Task: estimate the HSE06 result for the calcium–indium complex (Ca<sub>Ga</sub>–In<sub>Ga</sub>) in β-gallium sesquioxide [C2/m, #12] (charge 0, spin 1/2, on the Ga site with 6 O at a mean 2.00 Å and the Ga site with 6 O at a mean 2.00 Å, about C1 symmetry, nucleus: Ca with 6 O at 2.14 to 2.32 Å, part of the defect, 2.32 Å from the atom with the most spin) (remark: the isotropic part lacks core polarization).
Answer: principal ⁴³Ca hyperfine value (smallest in size) 1.32 MHz, principal ⁴³Ca hyperfine value (middle in size) 2.59 MHz and principal ⁴³Ca hyperfine value (largest in size) 2.68 MHz